Relaxed structures from a DFT study of interstitial O near the interface of amorphous Al2O3 on amorphous In3GaZn2O8

They can include metastable forms and reference structures, such as a clean host or a free molecule. Learned potentials proposed many of the starting structures, and made any amorphous part.

A periodic cell (Al52Ga10In30O159Zn20, charge +1, net moment 1 μB), relaxed in r2SCAN:
271
Lattice="11 0 0 0 11 0 0 0 26.1985" pbc="T T T"
O 7.538 9.48 0.247
O 0.329 10.073 0.207
In 8.233 3.522 0.403
In 2.555 3.752 0.641
O 5.536 7.166 0.614
Zn 6.933 0.244 0.806
Zn 3.596 0.344 0.773
O 9.229 5.186 1
Ga 5.729 5.279 1.042
In 3.464 7.459 1.1
In 9.395 9.114 1.079
O 5.978 3.2 1.15
O 1.316 7.74 1.158
O 3.853 5.223 1.417
In 0.091 6.037 1.415
Zn 0.047 2.429 1.622
O 9.18 2.241 1.709
O 3.274 9.678 1.732
O 3.295 2.043 1.91
Zn 1.34 9.723 1.952
O 1.042 3.982 2.268
O 5.849 0.115 2.428
O 9.449 7.497 2.408
O 0.866 0.797 2.558
O 8.858 10.526 2.572
O 6.531 5.641 2.748
Zn 8.463 5.733 2.704
In 5.333 2.126 2.788
O 3.946 7.269 3.162
Zn 4.127 5.195 3.415
Ga 10.331 0.104 3.502
Ga 2.341 1.546 3.465
Zn 8.874 2.74 3.529
O 0.577 6.52 3.615
O 0.247 9.448 3.628
In 4.296 9.465 3.554
O 7.167 1.975 3.93
O 9.448 4.516 4.006
Ga 10.205 7.745 4.115
In 7.274 10.706 4.135
O 4.71 3.531 4.204
O 6.161 8.932 4.209
O 3.545 0.372 4.267
In 0.653 4.443 4.309
Zn 2.321 7.131 4.282
O 10.056 1.516 4.603
In 6.427 6.896 4.554
O 2.659 5.299 4.824
O 1.775 2.583 4.884
O 8.554 7.138 5.013
O 2.959 8.725 5.216
Zn 1.197 9.508 5.356
In 6.321 2.882 5.616
O 8.852 10.172 5.569
O 6.864 4.996 5.663
O 10.866 8.11 5.902
Zn 4.313 0.498 6.03
O 6.348 0.498 5.968
In 8.968 5.008 6.048
In 3.152 3.882 6.169
O 0.116 4.836 6.309
O 5.177 6.936 6.259
In 9.17 1.052 6.462
Zn 1.178 1.6 6.514
O 4.519 2.37 6.6
O 8.143 2.958 6.74
In 8.895 8.416 6.831
O 1.21 10.667 6.853
Zn 0.405 6.566 7.046
In 3.901 8.257 7.103
Zn 5.878 5.478 7.29
O 10.621 1.973 7.535
O 4.31 10.302 7.605
O 2.129 2.845 7.739
O 9.379 6.435 7.654
O 1.804 7.751 7.862
O 7.18 8.749 7.968
In 6.449 10.764 7.97
O 4.19 4.715 8.053
Ga 0.95 9.462 8.186
O 8.372 0.556 8.374
In 4.012 2.55 8.677
In 7.787 2.777 8.829
O 10.202 9.169 8.789
O 5.953 1.712 8.887
O 6.851 4.825 8.896
In 0.384 3.038 9.089
Zn 8.649 5.614 9.244
O 4.393 8.02 9.225
O 9.447 3.864 9.749
Zn 2.311 7.488 9.791
O 1.841 9.653 9.811
In 3.973 10.104 9.832
In 6.584 8.178 9.883
O 3.3 1.095 10.025
In 4.863 5.222 10.004
In 9.304 0.092 10.152
O 6.085 10.222 10.184
Ga 10.186 8.067 10.332
O 10.893 1.359 10.395
O 1.827 3.762 10.397
O 8.53 7.223 10.4
Zn 1.525 0.427 10.598
O 0.551 6.906 10.623
O 4.663 3.276 10.701
O 7.942 1.668 10.835
Zn 5.947 1.571 10.877
O 3.23 6.293 11.038
O 6.052 6.503 11.125
Ga 3.053 2.785 11.53
O 9.884 9.539 11.504
In 9.114 3 11.845
In 1.444 5.315 11.821
O 3.754 9.523 11.97
Zn 7.883 6.479 12.145
O 2.044 1.357 12.264
In 4.519 7.461 12.261
O 10.931 3.715 12.503
O 8.009 4.62 12.627
O 5.319 1.24 12.667
O 6.258 8.566 12.671
Zn 5.535 10.352 12.774
O 2.86 4.069 12.869
O 9.911 1.321 13.227
Ga 0.624 1.926 13.218
Ga 9.914 9.056 13.294
O 8.723 7.636 13.502
In 2.537 9.412 13.625
O 0.705 5.792 13.828
O 0.637 8.527 13.79
O 3.437 7.484 13.982
Ga 5.892 2.068 14.184
O 5.681 3.919 14.202
Al 10.905 4.307 14.193
O 2.748 0.65 14.288
Al 7.517 4.258 14.293
O 7.705 2.452 14.44
Zn 3.845 4.476 14.375
O 1.44 0.154 14.571
In 7.103 8.497 14.584
O 0.871 2.943 14.735
O 6.343 10.454 14.664
O 9.455 9.978 14.85
Al 0.707 7.14 14.905
O 9.403 4.545 15.051
In 9.139 1.105 15.207
O 7.254 5.746 15.351
O 2.996 9.335 15.698
Al 3.623 7.596 15.847
O 5.256 1.589 15.914
O 4.041 5.751 15.918
O 10.199 7.282 15.864
O 5.591 7.689 15.946
Al 8.934 6.023 15.99
O 1.895 6.823 16.129
Al 6.139 0.071 16.283
O 2.992 3.513 16.271
Al 9.757 8.986 16.321
Al 5.753 5.861 16.407
Al 1.877 10.489 16.41
Al 1.204 2.633 16.469
O 8.07 8.455 16.611
O 10.373 2.071 16.681
Al 2.354 5.171 16.704
O 7.822 0.398 16.785
O 2.035 1.148 16.912
O 0.291 9.744 16.945
Al 4.529 2.867 16.953
O 0.627 4.316 17.014
O 5.729 4.182 17.215
Al 9.768 3.596 17.397
O 5.468 9.853 17.379
O 8.866 5.177 17.544
Al 6.523 8.288 17.487
O 8.031 2.889 17.82
O 3.804 7.754 17.85
O 6.595 6.427 17.966
Al 7.248 4.452 18.124
O 2.584 10.25 18.204
Al 7.902 1.233 18.343
Al 4.085 9.396 18.365
O 4.191 2.044 18.455
O 2.517 5.317 18.451
Al 2.522 1.17 18.745
Al 0.801 9.637 18.709
O 1.413 2.605 18.834
Al 2.68 6.972 18.967
Al 1.083 4.391 19.112
O 6.452 0.621 19.161
O 10.177 3.514 19.187
O 1.298 8.015 19.162
O 6.797 8.575 19.239
O 10.121 9.12 19.278
O 9.315 0.9 19.365
O 0.008 5.778 19.442
O 0.789 0.236 19.561
Al 10.866 1.876 19.551
Al 7.18 6.839 19.695
O 7.473 4.765 19.872
Al 10.629 7.458 19.918
Al 5.06 1.571 19.972
Al 9.402 5.063 19.961
O 8.89 6.838 20.038
O 4.501 9.382 20.143
Al 6.351 10.022 20.299
Al 9.443 10.378 20.278
O 3.332 0.906 20.406
O 3.397 6.809 20.561
O 1.8 4.348 20.915
O 5.896 6.421 20.867
O 5.89 2.862 20.966
O 7.939 10.242 21.082
O 0.406 1.928 21.288
Al 6.103 4.665 21.322
Al 4.795 7.791 21.313
O 5.54 0.393 21.386
Al 0.926 0.218 21.487
O 2.045 9.846 21.541
Al 3.764 10.506 21.494
O 9.81 4.66 21.636
O 0.12 7.452 21.628
Al 2.911 5.526 21.663
O 10.384 10.425 21.745
O 6.138 8.813 21.966
Al 1.338 3.122 22.101
O 4.332 4.597 22.206
Al 6.481 1.703 22.307
Al 1.667 8.181 22.399
Al 0.08 5.779 22.538
O 3.591 8.307 22.589
O 8.143 2.305 22.689
Al 7.519 9.595 22.67
O 7.151 4.874 22.826
O 1.856 6.334 22.821
O 2.733 2.433 23.004
Al 8.786 4.108 22.977
O 0.609 4.072 23.344
O 3.95 10.935 23.301
O 0.991 0.439 23.435
Al 10.408 10.01 23.442
Al 4.113 3.419 23.514
O 8.939 8.912 23.481
O 6.993 0.101 23.571
O 5.556 2.405 23.686
O 9.782 5.899 23.778
Al 2.623 0.883 23.89
O 0.707 8.825 23.865
O 4.96 6.447 24.065
Al 6.507 5.772 24.233
Al 4.1 7.917 24.216
Al 8.517 1.52 24.264
Al 9.201 7.388 24.43
Al 5.378 10.811 24.356
O 9.803 0.334 24.574
O 9.309 3.367 24.602
O 7.506 7.122 24.848
O 5.344 9.105 24.82
Al 0.035 3.865 24.975
O 3.977 3.397 25.297
O 2.774 8.051 25.348
Al 0.502 0.616 25.369
O 2.32 0.63 25.565
Al 5.657 2.596 25.591
O 6.553 4.609 25.569
Al 0.982 8.415 25.626
O 7.431 1.791 25.655
O 5.159 0.774 25.834
O 10.227 7.773 25.805
Al 6.508 8.222 25.832
O 0.43 2.343 25.861
O 0.996 4.966 25.97

A periodic cell (Al52Ga10In30O159Zn20, charge +1, net moment 1 μB), relaxed in r2SCAN:
271
Lattice="11 0 0 0 11 0 0 0 26.1985" pbc="T T T"
O 0.328 10.071 0.212
O 7.53 9.475 0.253
In 8.245 3.518 0.393
In 2.55 3.744 0.642
O 5.543 7.163 0.646
Zn 6.92 0.243 0.789
Zn 3.595 0.336 0.77
O 9.219 5.182 1.022
Ga 5.727 5.269 1.054
In 3.464 7.449 1.103
In 9.394 9.12 1.065
O 5.97 3.198 1.157
O 1.314 7.737 1.167
O 3.848 5.216 1.427
In 0.078 6.041 1.408
Zn 0.051 2.419 1.619
O 9.185 2.24 1.713
O 3.271 9.672 1.736
O 3.296 2.034 1.917
Zn 1.336 9.715 1.952
O 1.051 3.959 2.282
O 5.847 0.108 2.422
O 9.431 7.505 2.404
O 0.865 0.789 2.568
O 8.858 10.533 2.558
Zn 8.45 5.738 2.716
In 5.329 2.122 2.789
O 6.519 5.624 2.771
O 3.925 7.257 3.178
Zn 4.1 5.18 3.422
Ga 10.33 0.091 3.499
Ga 2.34 1.543 3.467
Zn 8.872 2.734 3.526
O 0.558 6.503 3.612
O 0.244 9.437 3.632
In 4.267 9.451 3.565
O 7.164 1.977 3.929
O 9.447 4.505 4.015
Ga 10.189 7.739 4.102
In 7.256 10.678 4.087
O 4.69 3.518 4.216
O 6.125 8.921 4.242
O 3.553 0.374 4.271
In 0.644 4.432 4.312
Zn 2.295 7.122 4.286
O 10.067 1.5 4.619
In 6.391 6.875 4.566
O 2.635 5.288 4.844
O 1.767 2.566 4.899
O 8.531 7.104 4.999
O 2.916 8.731 5.219
Zn 1.156 9.497 5.384
O 8.849 10.111 5.498
In 6.311 2.875 5.621
O 6.843 4.976 5.692
O 10.849 8.071 5.888
Zn 4.334 0.499 6.024
O 6.396 0.506 5.954
In 8.951 5.014 6.04
In 3.154 3.869 6.18
O 0.11 4.792 6.336
O 5.12 6.881 6.254
In 9.083 0.988 6.391
Zn 1.151 1.59 6.506
O 4.507 2.357 6.617
O 8.187 2.945 6.694
In 8.89 8.385 6.814
O 1.032 10.689 6.863
Zn 0.393 6.546 7.061
In 3.882 8.246 7.09
Zn 5.858 5.462 7.326
O 10.537 2.121 7.476
O 9.377 6.418 7.647
O 4.311 10.289 7.572
O 2.102 2.793 7.74
O 1.781 7.764 7.847
O 7.157 8.707 7.904
In 6.452 10.732 7.94
O 4.172 4.682 8.085
Ga 0.926 9.473 8.224
O 8.398 0.518 8.31
In 3.995 2.535 8.717
O 6.007 1.73 8.773
In 7.855 2.785 8.792
O 10.178 9.14 8.799
O 6.873 4.804 8.893
In 0.465 3.146 9.141
O 4.398 8.011 9.191
Zn 8.664 5.605 9.259
O 9.503 3.858 9.696
O 0.025 1.164 9.82
Zn 2.287 7.482 9.785
In 6.579 8.123 9.825
O 1.871 9.621 9.814
In 4.012 10.042 9.851
In 9.331 0.037 10.096
O 3.431 1.023 10.056
In 4.824 5.166 10.062
O 6.144 10.194 10.13
O 1.979 3.737 10.397
O 8.514 7.216 10.396
Ga 10.178 8.043 10.355
Zn 1.604 0.444 10.562
O 0.537 6.87 10.579
Zn 6.03 1.517 10.69
O 4.72 3.207 10.719
O 8.055 1.657 10.776
O 3.217 6.322 11.039
O 6.011 6.504 11.094
O 9.903 9.542 11.504
Ga 3.15 2.715 11.708
In 1.454 5.292 11.825
In 9.115 3.023 11.902
O 3.809 9.554 12.027
O 1.885 1.391 12.178
Zn 7.832 6.497 12.157
In 4.497 7.44 12.312
O 10.832 3.984 12.367
O 5.721 1.145 12.536
O 7.895 4.612 12.571
O 6.288 8.454 12.725
O 2.931 4.14 12.864
Zn 5.55 10.228 12.851
O 4.388 1.612 13.102
O 9.934 1.415 13.25
Ga 9.934 9.023 13.302
O 8.743 7.611 13.493
Ga 0.755 1.453 13.576
In 2.48 9.493 13.648
O 0.637 8.43 13.72
O 0.871 5.703 13.957
O 3.402 7.543 14.013
Al 10.934 4.254 14.097
Ga 5.785 2.22 14.304
O 5.672 4.056 14.275
Al 7.522 4.307 14.275
O 7.635 2.482 14.43
Zn 3.81 4.594 14.405
O 1.339 0.005 14.549
In 7.155 8.482 14.633
O 0.901 2.909 14.689
O 6.291 10.431 14.682
O 9.402 9.969 14.825
O 9.408 4.552 14.941
Al 0.734 7.119 14.917
In 9.067 1.12 15.194
O 7.285 5.797 15.353
O 3.044 9.416 15.719
O 10.198 7.292 15.848
O 4.027 5.811 15.949
Al 8.985 5.99 15.945
Al 3.618 7.667 15.878
O 5.232 1.62 15.99
O 5.6 7.717 15.969
O 1.889 6.903 16.199
Al 6.102 0.08 16.292
O 2.981 3.563 16.277
Al 9.76 8.999 16.317
Al 1.806 10.569 16.267
Al 1.193 2.675 16.45
Al 5.76 5.892 16.402
O 10.348 2.099 16.638
O 8.071 8.52 16.648
Al 2.334 5.224 16.713
O 7.784 0.43 16.778
O 2.018 1.19 16.889
O 0.276 9.763 16.937
Al 4.499 2.921 17.001
O 0.617 4.33 17.03
O 5.723 4.217 17.224
Al 9.757 3.583 17.426
O 5.467 9.877 17.413
O 8.875 5.166 17.503
Al 6.521 8.314 17.511
O 8.015 2.904 17.839
O 3.812 7.79 17.873
O 6.613 6.443 17.975
Al 7.251 4.484 18.12
O 2.567 10.304 18.219
Al 7.879 1.247 18.348
Al 4.057 9.44 18.365
O 4.162 2.09 18.488
O 2.513 5.334 18.462
Al 2.504 1.175 18.733
Al 0.811 9.658 18.68
O 1.395 2.608 18.855
Al 2.679 6.995 18.968
Al 1.083 4.4 19.114
O 6.432 0.643 19.177
O 10.162 3.519 19.207
O 1.3 8.037 19.17
O 6.796 8.589 19.264
O 10.123 9.127 19.273
O 9.299 0.911 19.363
O 0.006 5.784 19.452
O 0.757 0.239 19.581
Al 10.854 1.883 19.575
Al 7.186 6.855 19.704
O 7.478 4.783 19.875
Al 10.636 7.474 19.918
Al 5.039 1.593 19.986
Al 9.404 5.075 19.983
O 8.896 6.848 20.052
O 4.497 9.405 20.154
Al 6.345 10.045 20.303
Al 9.447 10.384 20.271
O 3.317 0.921 20.42
O 3.397 6.821 20.563
O 1.803 4.354 20.922
O 5.9 6.439 20.879
O 5.882 2.885 20.972
O 7.939 10.255 21.083
O 0.395 1.931 21.311
Al 6.104 4.685 21.326
Al 4.793 7.813 21.306
O 5.536 0.416 21.403
Al 0.919 0.217 21.485
Al 3.758 10.524 21.496
O 0.124 7.456 21.633
O 2.046 9.854 21.562
O 9.81 4.662 21.653
Al 2.912 5.537 21.663
O 10.376 10.427 21.752
O 6.129 8.833 21.985
Al 1.343 3.126 22.104
O 4.331 4.613 22.219
Al 6.472 1.73 22.301
Al 1.669 8.183 22.402
Al 0.084 5.783 22.544
O 3.591 8.297 22.598
O 8.137 2.305 22.695
Al 7.526 9.6 22.666
O 7.151 4.876 22.834
O 1.857 6.337 22.83
O 2.735 2.433 23.012
Al 8.783 4.099 22.985
O 3.949 10.933 23.309
O 0.619 4.075 23.351
Al 10.409 10.007 23.444
O 0.984 0.437 23.452
Al 4.109 3.428 23.52
O 8.938 8.908 23.486
O 7.009 0.101 23.592
O 5.556 2.415 23.694
O 9.794 5.901 23.793
Al 2.621 0.881 23.894
O 0.707 8.823 23.873
O 4.959 6.44 24.114
Al 6.509 5.767 24.245
Al 4.097 7.911 24.222
Al 8.484 1.478 24.256
Al 9.202 7.387 24.433
Al 5.38 10.803 24.355
O 9.794 0.323 24.583
O 9.308 3.37 24.609
O 5.338 9.102 24.835
O 7.509 7.116 24.861
Al 0.034 3.865 24.973
O 3.975 3.4 25.305
Al 0.498 0.615 25.363
O 2.773 8.048 25.359
O 2.318 0.631 25.572
Al 5.655 2.599 25.595
O 6.558 4.603 25.581
Al 0.983 8.412 25.629
O 7.427 1.789 25.663
O 5.157 0.772 25.834
O 10.228 7.767 25.814
Al 6.501 8.212 25.84
O 0.43 2.341 25.863
O 0.988 4.961 25.983

A periodic cell (Al52Ga10In30O159Zn20), relaxed in r2SCAN:
271
Lattice="11 0 0 0 11 0 0 0 26.1985" pbc="T T T"
O 7.539 9.479 0.237
O 0.323 10.069 0.204
In 8.224 3.52 0.401
In 2.546 3.749 0.645
O 5.533 7.166 0.612
Zn 6.946 0.242 0.817
Zn 3.591 0.339 0.772
O 9.222 5.182 0.994
Ga 5.723 5.276 1.042
O 5.966 3.193 1.148
In 3.46 7.459 1.098
In 9.394 9.112 1.075
O 1.312 7.739 1.152
O 3.847 5.224 1.409
In 0.084 6.035 1.411
Zn 0.038 2.413 1.628
O 9.17 2.234 1.697
O 3.269 9.676 1.73
O 3.287 2.037 1.901
Zn 1.335 9.722 1.953
O 1.034 3.97 2.259
O 5.846 0.106 2.42
O 9.447 7.49 2.392
O 0.862 0.785 2.556
O 8.848 10.525 2.557
O 6.527 5.641 2.739
Zn 8.46 5.728 2.705
In 5.319 2.115 2.787
O 3.938 7.272 3.155
Zn 4.133 5.206 3.413
Ga 10.318 0.087 3.508
Ga 2.337 1.539 3.46
Zn 8.865 2.735 3.521
O 0.575 6.51 3.589
O 0.243 9.44 3.62
In 4.29 9.463 3.556
O 7.155 1.972 3.913
O 9.447 4.509 3.997
Ga 10.203 7.733 4.102
In 7.271 10.707 4.139
O 4.71 3.537 4.189
O 6.159 8.932 4.202
O 3.569 0.387 4.256
In 0.655 4.438 4.302
Zn 2.31 7.132 4.279
O 10.043 1.515 4.578
In 6.435 6.899 4.557
O 2.658 5.298 4.806
O 1.778 2.584 4.868
O 8.555 7.141 4.992
O 2.941 8.735 5.199
Zn 1.177 9.505 5.373
O 8.878 10.176 5.538
In 6.316 2.89 5.598
O 6.869 5.005 5.649
O 10.871 8.092 5.872
Zn 4.331 0.494 6.033
O 6.368 0.499 5.971
In 8.977 4.995 6.046
In 3.154 3.89 6.161
O 5.137 6.911 6.223
O 0.13 4.866 6.288
In 9.181 1.051 6.458
Zn 1.184 1.602 6.505
O 4.525 2.373 6.585
O 8.124 2.957 6.71
In 8.917 8.425 6.828
O 1.162 10.679 6.859
Zn 0.406 6.581 7.058
In 3.89 8.248 7.092
Zn 5.866 5.478 7.274
O 10.604 2.123 7.408
O 9.37 6.43 7.628
O 4.327 10.277 7.575
O 2.138 2.847 7.715
O 1.806 7.768 7.854
O 7.168 8.734 7.917
O 4.171 4.718 8.032
In 6.456 10.758 7.981
Ga 0.952 9.483 8.217
O 8.391 0.553 8.368
In 4.012 2.543 8.668
O 10.196 9.11 8.714
In 7.778 2.784 8.795
O 5.956 1.708 8.892
O 6.82 4.822 8.873
In 0.396 3.066 9.039
Zn 8.609 5.622 9.212
O 4.394 7.996 9.197
O 9.45 3.896 9.668
Zn 2.259 7.513 9.811
In 6.572 8.143 9.832
O 1.829 9.636 9.849
In 3.978 10.072 9.843
O 3.31 1.028 9.895
In 4.795 5.254 9.987
In 9.299 0.14 10.189
O 10.94 1.339 10.204
O 6.101 10.18 10.172
Ga 10.125 8.056 10.29
O 1.825 3.819 10.362
O 8.483 7.194 10.373
Zn 1.567 0.495 10.625
O 0.494 6.902 10.589
O 4.624 3.291 10.694
O 7.952 1.758 10.797
Zn 5.939 1.628 10.883
O 3.181 6.326 11.047
O 6.014 6.505 11.102
O 9.749 9.499 11.418
Ga 3.007 2.902 11.552
In 9.123 3.147 11.746
In 1.357 5.348 11.826
O 3.796 9.514 12.005
Zn 7.885 6.598 12.201
O 2.275 1.369 12.251
In 4.519 7.454 12.277
O 10.874 3.834 12.422
O 7.976 4.696 12.631
O 5.423 1.214 12.672
O 6.282 8.503 12.732
Zn 5.593 10.318 12.772
O 10.605 0.471 12.904
O 2.831 4.158 12.889
O 9.473 1.352 13.258
Ga 10.001 9.282 13.279
O 8.808 7.775 13.489
Ga 1.099 1.388 13.605
In 2.565 9.405 13.682
O 0.642 8.492 13.76
O 0.753 5.7 13.924
O 3.445 7.455 14.006
Al 10.914 4.187 14.132
Ga 5.884 2.09 14.195
O 5.668 3.944 14.177
Al 7.516 4.275 14.288
Zn 3.875 4.618 14.325
O 1.659 -0.001 14.624
O 7.667 2.498 14.562
In 7.192 8.533 14.62
O 0.798 2.776 14.736
O 6.345 10.454 14.688
Al 0.699 7.117 14.896
O 9.437 10.013 14.93
O 9.434 4.494 15.047
In 9.053 1.106 15.346
O 7.289 5.739 15.371
O 3.128 9.315 15.779
O 5.193 1.586 15.903
O 4.054 5.747 15.943
O 10.203 7.257 15.88
Al 3.65 7.588 15.873
Al 8.984 5.965 15.985
O 5.629 7.68 15.97
O 1.899 6.838 16.142
Al 6.078 0.069 16.293
O 2.949 3.513 16.279
Al 9.793 8.965 16.34
Al 1.92 10.497 16.33
Al 5.776 5.866 16.418
Al 1.194 2.621 16.517
Al 2.329 5.176 16.696
O 8.096 8.483 16.666
O 7.738 0.411 16.85
O 10.36 2.042 16.761
O 2.033 1.14 16.935
O 0.337 9.709 16.942
Al 4.497 2.878 16.953
O 0.6 4.301 17.016
O 5.727 4.174 17.215
Al 9.763 3.588 17.423
O 5.476 9.849 17.417
Al 6.54 8.291 17.503
O 8.871 5.164 17.559
O 8.022 2.889 17.863
O 3.832 7.719 17.89
O 6.611 6.408 17.99
Al 7.24 4.458 18.135
O 2.595 10.255 18.234
Al 7.865 1.241 18.396
O 2.5 5.304 18.45
Al 4.076 9.376 18.36
O 4.184 2.051 18.465
Al 2.517 1.151 18.743
Al 0.827 9.631 18.688
O 1.406 2.597 18.837
Al 2.68 6.954 18.976
Al 1.075 4.381 19.121
O 6.426 0.62 19.209
O 10.177 3.51 19.211
O 1.308 8.009 19.18
O 6.794 8.564 19.264
O 10.132 9.112 19.273
O 9.296 0.893 19.387
Al 10.856 1.863 19.547
O 0.007 5.773 19.451
O 0.774 0.226 19.564
Al 7.181 6.834 19.711
O 7.471 4.759 19.891
Al 10.635 7.457 19.919
Al 5.036 1.571 19.988
Al 9.4 5.061 19.97
O 8.892 6.835 20.054
O 4.497 9.374 20.157
Al 6.338 10.016 20.312
Al 9.441 10.36 20.275
O 3.317 0.908 20.423
O 3.395 6.79 20.573
O 1.798 4.338 20.924
O 5.894 6.416 20.882
O 5.878 2.859 20.978
O 7.934 10.23 21.086
O 0.398 1.918 21.289
Al 6.101 4.661 21.328
Al 4.79 7.788 21.313
O 5.523 0.387 21.414
Al 0.918 0.207 21.475
Al 3.756 10.499 21.5
O 9.805 4.656 21.646
O 0.118 7.444 21.634
O 2.039 9.84 21.551
Al 2.906 5.515 21.675
O 10.378 10.414 21.745
O 6.131 8.807 21.985
Al 1.33 3.11 22.104
O 4.326 4.588 22.218
Al 6.47 1.698 22.311
Al 1.662 8.173 22.402
Al 0.076 5.772 22.543
O 3.584 8.297 22.591
O 8.133 2.297 22.69
Al 7.517 9.588 22.675
O 7.146 4.866 22.834
O 1.85 6.324 22.831
O 2.725 2.421 23.01
Al 8.778 4.095 22.979
O 0.604 4.061 23.348
O 3.936 10.92 23.313
O 0.977 0.43 23.44
Al 10.409 10.009 23.444
Al 4.105 3.407 23.52
O 8.94 8.908 23.484
O 6.996 0.095 23.581
O 5.549 2.394 23.693
O 9.783 5.893 23.787
Al 2.61 0.871 23.892
O 0.705 8.819 23.866
O 4.955 6.444 24.07
Al 6.502 5.769 24.236
Al 4.098 7.914 24.217
Al 8.499 1.503 24.264
Al 9.199 7.384 24.431
Al 5.373 10.806 24.358
O 9.792 0.328 24.577
O 9.3 3.36 24.602
O 7.503 7.119 24.846
O 5.342 9.101 24.822
Al 0.025 3.862 24.977
O 3.969 3.391 25.3
O 2.772 8.052 25.346
Al 0.491 0.615 25.371
O 2.309 0.628 25.568
Al 5.646 2.584 25.598
O 6.549 4.609 25.572
Al 0.979 8.412 25.626
O 7.421 1.785 25.657
O 5.151 0.767 25.835
O 10.225 7.769 25.804
Al 6.506 8.219 25.832
O 0.419 2.34 25.862
O 0.99 4.965 25.966
